Computed values

With SevenNet-l3i5 (machine-learned potential), we obtain for NiVP₂ (space group P6₃/mmc, #194) (remark: without LO-TO splitting) a maximum zone-center phonon frequency (no LO-TO splitting) of 348 1/cm.